BiGeTe3 [C2/m], at 300 K; r²SCAN+rVV10; lattice thermal conductivity: 1.1 W m-1 K-1; lattice thermal conductivity without isotope scattering: 1.1 W m-1 K-1; phonon thermal conductivity κ_ph in grains of size 100 nm: 0.96 W m-1 K-1; lattice heat diffusivity: 0.87 mm²/s; ρc_v: 1.27 MJ/(m³ K); heat-capacity-weighted phonon–phonon linewidth in per cent of frequency: 4.1
Ca2PbSi3O9 [P-1], at 300 K; DFT-r2SCAN; lattice contribution to the thermal conductivity parallel to a: 1.9 W m-1 K-1; lattice contribution to the b-axis thermal conductivity: 1.9 W m-1 K-1; lattice thermal conductivity along [001]: 1.6 W m-1 K-1